Within derived from displacements and Berry phases for the dielectric response (r2SCAN), ZrGd$_2$O$_5$ (space group Cmcm, no. 63) is found to have a lowest polar phonon frequency of 128 cm^-1. PbCsP (space group P6$_3$mc, no. 186) (temperature: 600, bands: hse06, carriers: holes, doping: 19) was studied in r2SCAN's bands fitted to HSE06's (with spin-orbit coupling), where its E$_g$ used (HSE06+SOC) equals 0.73 eV. Within HSE06, Se5S (space group C2) is found to have a theoretical min. direct gap of 2.33 eV. Within r2SCAN+rVV10, TaCl$_3$ (space group P$\bar{6}$2m, no. 189) is found to have a largest atom-resolved magnetic moment of 0.49 Bohr magnetons, a μ_0M_s of 0.00 T and a magnetic energy difference ΔE = E$_{other}$ − E$_{FM}$ (lowest-energy other order) of -9 meV per magnetic atom. NdP3O9 (space group C2221) was studied in HSE06 (remark: 4f levels left out), where its theoretical VBM–CBM gap equals 7.55 eV. Within r2SCAN+rVV10, La$_7$Te$_8$ (space group Cmcm, no. 63) is found to have a rigidity modulus of 17 GPa and an E-modulus of 45 GPa. Within r2SCAN+rVV10, Bi$_2$La$_3$Sr$_3$Se$_4$ (01$\bar{1}$3) (space group P$\bar{3}$m1, no. 164) is found to have an electron work function of 2.51 eV. TiNi$_6$O$_8$ (space group Fm$\bar{3}$m, no. 225) was studied in r2SCAN+U+rVV10, where its crystallographic density D$_x$ equals 6.03 g/cc and its energy above the convex hull of competing phases equals 57 meV atom⁻¹. Si$_3$Te$_2$O$_{12}$ (0001) (space group R$\bar{3}$, no. 148) was studied in r²SCAN, where its ionisation energy equals 7.39 eV. CdZnSe2 (space group P3m1) (carriers: electrons, per-atom: 0.1) was studied in r²SCAN, where its SC transition temperature (r2SCAN, electron-doped, 0.1 e⁻/atom) equals 4.8 K, its superconducting critical temperature T$_c$ at an electron doping of 0.1 per atom (anisotropic theory, r2SCAN) equals 4.9 K, its r2SCAN λ$_{ep}$ at 0.1 e⁻/atom doping equals 1.06 and its logarithmic average phonon frequency ω$_{log}$ at a doping of 0.1 electrons per atom in r2SCAN equals 5.6 meV. Within r²SCAN, MoWNa$_2$O$_6$ (space group Fm$\bar{3}$m, no. 225) is found to have a reflectivity difference ΔR between polarisations at λ = 555 nm of 0 points. PbMgBaSb (space group P$\bar{3}$m1, no. 164) was studied in optB86b-vdW, where its magnetization M equals 0.00 μ_B/atom. Ti$_4$Ca$_3$N$_7$ (10$\bar{2}$) (space group C2/m, no. 12) was studied in r²SCAN, where its surface energy γ equals 0.98 J/m². The (111) surface of Ba4Tc6O19 (space group I23) was studied in r²SCAN, where its surface energy γ equals 0.69 J/m². CePbTeO$_6$ (space group Pna2$_1$, no. 33) was studied in PBEsol, where its magnetization M equals 0.00 μ_B/atom. CaYSe2 (space group P4/mmm) was studied in phonons alone in r2SCAN, at 300 K, where its electronic mean free path ℓ at T = 300 K from r²SCAN, with any spin–orbit coupling correction included equals 8.2 nm and its phonon-limited electrical resistivity at 300 K equals 24.96 μΩ·cm. SbTe4 (space group R-3m) was studied in rev-vdW-DF2, where its magnetization M equals 0.00 μ_B/atom. Within HSE06, MgIn2P12N22 (space group C2/m) is found to have a magnetization M of 0.00 μ_B/atom. WV$_2$HfSrO$_{11}$ (space group Cc, no. 9) was studied in r²SCAN, where its magnetization M equals 0.00 μ_B/atom. Within HSE06, with r2SCAN's spin-orbit correction, HfOS (space group Pnma, no. 62) (wavelength: 355, thickness: 2000, diameter: 80, bias: 5, gap: HSE06, bands: semilocal) is found to have a theoretical photodiode E$_g$ of 3.13 eV. Ca3Cu2Zn2P4 (space group P-3m1) was studied in HSE06, where its theoretical VBM–CBM gap equals 0.65 eV. In$_2$BaO$_3$ (space group P6$_3$22, no. 182) was studied in r²SCAN, where its atomic volume equals 20.4 Å3/atom. Within r²SCAN, BiSr$_4$O$_7$ (space group P2$_1$, no. 4) (remark: the magnetic order is undecided) is found to have a largest atom-resolved magnetic moment of 0.80 Bohr magnetons, a μ_0M_s of 0.06 T and a magnetic energy difference ΔE = E$_{other}$ − E$_{FM}$ (lowest-energy other order) of 0.0 meV per magnetic atom. PdK$_4$ (space group Cmcm, no. 63) was studied in r2SCAN+rVV10, where its atomic volume equals 55.8 Å3/atom.